First-principles data

Q: What does r²SCAN with semicore states give for an In atom (bonded to 5 O at 2.06 to 2.25 Å) in amorphous InGaZnO4 of low density (4.75 g/cm³) (defect-free, quenched sample 3) (remark: such values missed their lab check, which had only other elements; a learned potential made the glass)?
A: The ¹¹⁵In quadrupole coupling C_Q (eQV_zz/h) is 343 MHz.